Task: estimate the r2SCAN meta-GGA result for Y2PtAuAl4 (Amm2).
Answer: interband ε_2 at 3 eV 13 and interband ε_2 at 5 eV 8.9

Task: estimate the r2SCAN meta-GGA result for Sc2Ti2C3 (#12).
Answer: interband ε_2 at 3 eV 10 and interband ε_2 at 5 eV 8.9

Task: estimate the r2SCAN meta-GGA result for LaMg3Pd2 (#191).
Answer: interband ε_2 at 0.5 eV 129, interband ε_2 at 0.75 eV 60, interband ε_2 at 1 eV 36, interband ε_2 at 1.25 eV 26, interband ε_2 at 1.5 eV 18 and interband ε_2 at 2 eV 10

Q: What does r2SCAN meta-GGA give for CaSc3Pd4 (#123)?
A: The interband ε_2 at 3 eV is 4.8 and the interband ε_2 at 5 eV is 12.

Task: estimate the r2SCAN meta-GGA result for CaSc3Cu8 (P3m1).
Answer: interband ε_2 at 0.5 eV 108, interband ε_2 at 0.75 eV 56, interband ε_2 at 1 eV 33, interband ε_2 at 1.25 eV 28, interband ε_2 at 1.5 eV 20 and interband ε_2 at 2 eV 12

Task: estimate the r2SCAN meta-GGA result for AcIrZn (P63/mmc).
Answer: interband ε_2 at 3 eV 15 and interband ε_2 at 5 eV 3.4

Task: estimate the r2SCAN meta-GGA result for ScCoNi (#74).
Answer: interband ε_2 at 3 eV 14 and interband ε_2 at 5 eV 8.1

Q: What does r2SCAN meta-GGA give for SrRh2Sn2 (#139)?
A: The interband ε_2 at 3 eV is 11 and the interband ε_2 at 5 eV is 5.4.

Q: What does r2SCAN meta-GGA give for AgAu (#51)?
A: The interband ε_2 at 3 eV is 6.0 and the interband ε_2 at 5 eV is 4.1.

Q: What does r2SCAN meta-GGA give for Y2ScAs2 (#127)?
A: The interband ε_2 at 0.5 eV is 19, the interband ε_2 at 0.75 eV is 11, the interband ε_2 at 1 eV is 14, the interband ε_2 at 1.25 eV is 13, the interband ε_2 at 1.5 eV is 9.9 and the interband ε_2 at 2 eV is 13.

Q: What does r2SCAN meta-GGA give for PaSc2Fe2 (#71)?
A: The interband ε_2 at 0.5 eV is 51, the interband ε_2 at 0.75 eV is 38, the interband ε_2 at 1 eV is 31, the interband ε_2 at 1.25 eV is 35, the interband ε_2 at 1.5 eV is 39 and the interband ε_2 at 2 eV is 33.

Task: estimate the r2SCAN meta-GGA result for CaRh2Ga (#194).
Answer: interband ε_2 at 0.5 eV 71, interband ε_2 at 0.75 eV 52, interband ε_2 at 1 eV 46, interband ε_2 at 1.25 eV 34, interband ε_2 at 1.5 eV 31 and interband ε_2 at 2 eV 18

Q: What does r2SCAN meta-GGA give for Ti5Si2Sb2 (#64)?
A: The interband ε_2 at 0.5 eV is 68, the interband ε_2 at 0.75 eV is 53, the interband ε_2 at 1 eV is 36, the interband ε_2 at 1.25 eV is 25, the interband ε_2 at 1.5 eV is 20 and the interband ε_2 at 2 eV is 15.

Q: What does r2SCAN meta-GGA give for MgIr4Al3 (#123)?
A: The interband ε_2 at 3 eV is 12 and the interband ε_2 at 5 eV is 7.4.

Task: estimate the r2SCAN meta-GGA result for La2IrCuSn4 (#38).
Answer: interband ε_2 at 3 eV 14 and interband ε_2 at 5 eV 9.0

Q: What does r2SCAN meta-GGA give for Y3Mg3RhAl2 (#189)?
A: The interband ε_2 at 0.5 eV is 60, the interband ε_2 at 0.75 eV is 37, the interband ε_2 at 1 eV is 35, the interband ε_2 at 1.25 eV is 26, the interband ε_2 at 1.5 eV is 20 and the interband ε_2 at 2 eV is 21.